Computed values

* amorphous indium-zinc oxide (2:1 In:Zn), In atom (bonded to 6 O; 3.74 Å from the defect) at an O vacancy (charge +2; the missing O was bonded to 3 In and 1 Zn; nearest metals Zn at 2.0 Å, In at 2.4 Å, In at 2.5 Å, In at 2.6 Å and In at 3.3 Å): DFT-r2SCAN (remark: not checked against measurements; a learned potential made the glass; without the cell's charged background, about 0.2 eV higher per unit of positive charge; with the core hole its sign may differ) In 1s XPS binding energy shift (initial-state approximation) referenced to the mean of all In sites in the defect-free film 0.16 eV, initial-state In 1s core-level binding energy shift relative to the same atom in the defect-free structure 0.24 eV
* germanium in Fd$\bar{3}$m, #227, substitutional In on the Ge site at a perfect screw dislocation, Burgers vector 1/2⟨110⟩, line along ⟨110⟩, core structure: glide set, reconstructed with a double period, one defect per 16.1 Å of line: DFT-r2SCAN (remark: this method missed its lab check in Si; the clean core has a lower form, which was corrected for) segregation energy to the dislocation with E$_F$ at VBM + 0.05 eV, sign chosen so that positive means attraction 0.37 eV, segregation energy to the dislocation with E$_F$ at VBM + 0.15 eV, sign chosen so that positive means attraction 0.37 eV
* O-site F dopant in amorphous InGaZnO (In/Ga/Zn = 2/3/1), mean over sites: DD-PBE0 + transition-state theory with r2SCAN prefactors (remark: a learned potential made the glass; not checked against measurements; a lower hop is often missed; one hop doesn't show how mobile it is) decimal logarithm of the per-second rate for F hopping to another site over the lowest barrier, charge +1, at 100 °C -8.6, decimal logarithm of the per-second rate for F hopping to another site over the lowest barrier, charge +1, at 250 °C -2.4, decimal logarithm of the per-second rate for F hopping to another site over the lowest barrier, charge +1, at 400 °C 1.0
* aluminum arsenide in F$\bar{4}$3m, #216, O_As at the As core of the 90° Shockley partial dislocation, Burgers vector 1/6⟨112⟩, line along ⟨110⟩, glide plane (111), core structure: glide set, with the double-period reconstruction, one defect per 16.1 Å of line: DFT-r2SCAN (remark: this method missed its lab check in Si; includes the potential of a charged line, which depends on the cell) segregation energy to the dislocation with E$_F$ at VBM + 0.78 eV, sign chosen so that positive means attraction 2.43 eV, segregation energy to the dislocation with E$_F$ at VBM + 1.18 eV, sign chosen so that positive means attraction 3.44 eV
* Si(OEt)4 adsorbed on W(110), with half a layer of O in threefold hollows (2×1), coverage 0.88 per nm², intact: r2SCAN+rVV10 min. d(O–W), adsorbate O to surface W 2.52 angstrom, largest change in d(C–O) from the free to the adsorbed molecule 0.048 angstrom, largest change in d(Si–O) from the free to the adsorbed molecule 0.038 angstrom
* ALD surface step Ir(CH$_2$CHCH$_2$)$_3$* + O* → Ir(CH$_2$CHCH$_2$)$_2$(CH$_2$CCH$_2$)* + OH* on Ir(211) with 7.7 nm⁻² of preadsorbed O, 1.82 nm² cell: optB88-vdW//rev-vdW-DF2 (remark: the same calculation in rev-vdW-DF2 missed its lab check on clean surfaces' barriers; the surface itself rearranges; the layer rearranges into a higher form than its reference, and a lower one may exist; it binds differently on the clean surface; the clean surface's cell may differ in width) transition-state energy relative to that on the clean surface, both referenced to the gas phase 2.99 eV
* gaseous Ni(allyl)2, name: bis(allyl)nickel: G0W0@ωB97X-D3(BJ)//ωB97X-D3(BJ) (remark: not checked against measurements) negative of the energy of occupied level 1 relative to vacuum, counted from the highest, degenerate levels grouped 7.6 eV, negative of the energy of occupied level 2 relative to vacuum, counted from the highest, degenerate levels grouped 7.8 eV, negative of the energy of occupied level 3 relative to vacuum, counted from the highest, degenerate levels grouped 8.1 eV, negative of the energy of occupied level 4 relative to vacuum, counted from the highest, degenerate levels grouped 8.2 eV, negative of the energy of occupied level 5 relative to vacuum, counted from the highest, degenerate levels grouped 8.6 eV, negative of the energy of occupied level 6 relative to vacuum, counted from the highest, degenerate levels grouped 9.3 eV
* TiI4 adsorbed on Al-terminated γ-TiAl(110) precovered with 8.8 CH3 per nm², 1.37 nm² cell: r2SCAN+rVV10//rev-vdW-DF2 (remark: the same calculation in rev-vdW-DF2 missed its lab check on clean surfaces; the surface itself rearranges; the energy of spin polarization is rev-vdW-DF2's; the layer rearranges into a lower form than its reference; the layer has a lower arrangement that the search missed; the search may have missed a lower arrangement of the layer; may include a further rebuilding of the surface; the layer is metastable; the slab's lower magnetic state isn't used; it binds differently on the clean surface) shift in adsorption energy vs. the clean surface (positive if weaker) 0.21 eV
* lone Co atom adsorbed on Mo(110) with both in-plane lattice constants expanded by 1.5%: r2SCAN+rVV10 (remark: functionals disagree on its spin) nearest-neighbour distance to Mo at the saddle point for the most facile hop 2.39 angstrom, saddle-point height over the outermost atom of the clean surface, lowest-energy hopping path 1.89 angstrom, Bader charge at the saddle point of the lowest-barrier hop -0.19 e, abs(μ$_{spin}$) on the adatom (Hirshfeld, easiest-hop saddle) 2.01 μB
* a-Ga$_2$O$_3$, Ga atom (neighbours O at 1.85 and 1.88 Å; H at 1.71 Å; nearest metal Ga at 3.01 Å; 1.71 Å from the defect) with the most spin in its sphere at an O vacancy holding one H (charge 0; as H on metal; the missing O was bonded to 3 Ga; nearest metals Ga at 1.9 Å, Ga at 2.2 Å, Ga at 2.3 Å, Ga at 3.0 Å and Ga at 3.5 Å): HSE06 on r2SCAN geometries (remark: a learned potential made the glass; this form is never the stable one in HSE06) s-like net spin within the atom's PAW radius 0.220 electrons, on-site p spin magnetisation within the PAW radius 0.127 electrons, atomic d spin population ρ$_d$ within the PAW radius 0.004 electrons
* clean β-Mo$_2$N(001), ordered monolayer of the thiol C18H38S (R-SH → RS* + ½ H2, R = octadecyl), 3.69 molecules per nm², 2 per cell: rev-vdW-DF2 (remark: this kind of calculation missed its lab check; r2SCAN+rVV10's magnetism here may be an artefact; such tilts were far too large) tail tilt ⟨θ⟩ from the surface normal 52 degrees
* bare monoclinic ZrO2(-111), F atom (bonded to Si; F-Si 1.58 Å) of intact adsorbed SiF4, coverage 0.75 per nm²: r2SCAN on r2SCAN+rVV10 geometries (remark: at best metastable, as a reacted form is lower) ground-state Bader charge of F -0.82 e, F Bader charge (core-hole state, incl. hole charge) 0.01 e, Bader electrons gained by the adsorbate upon core-hole creation (overestimates the charge transfer) 0.15
* the reactant complex of the gas-phase abstraction SiCl(CH3)3 + O → SiCl(CH2)(CH3)2 + OH, triplet: PW6B95-D3(BJ)//ωB97X-D3(BJ) (remark: not checked against measurements) ΔH(298 K) relative to separated reactants -8.6 kJ mol⁻¹
* rupture of the Sn–N linkage of SnF$_3$-NHSn(OH)$_3$, a molecular model of the oxidised tin nitride surface, by the F⁻ anion in aqueous medium, 3 further explicit waters, etchant at 1 mol/L, a path on which the metal first binds the new group: B3LYP-D4/C-PCM (remark: this method missed its lab check; a lower path may exist; the metal has fewer neighbors than in many solids, so may react far more easily than its film; the metal may hold too few waters; ωB97M-V's barriers on metals are below measured ones; forms with a further bridge, which can be much lower, were left out) G(top) − G(bottom) at 25 °C for the two points that set the ωB97M-V barrier 114.3 kJ mol⁻¹
* Hf$_{0.5}$Zr$_{0.5}$O$_2$ (polar orthorhombic Pca2₁) doped with Ba on 3.12% of the cation sublattice and charge-balanced by vacancies on 1.56% of O sites, (001) film at +2% biaxial strain, one quasi-random Zr16Hf15BaO63 cell, uniform polarization reversal with oxygen crossing the cation planes, through Pbcm: HSE06 on r2SCAN+rVV10 geometries (remark: not checked against measurements) activation barrier for ferroelectric switching 186.0 meV per formula unit
* N vacancy with added 2 H near the interface of pseudomorphic Al0.25Ga0.75N on GaN(0001), 1.6 Å into the GaN from interface 1, the Ga face, (0001), of GaN against Al0.25Ga0.75N: HISS (remark: one site in one model; the passivant doesn't stay bonded at the defect; its depth differs with its charge; the same calculation in HSE06 missed its lab check) energy of the +3/+1 transition level relative to the valence-band edge of GaN 1.42 eV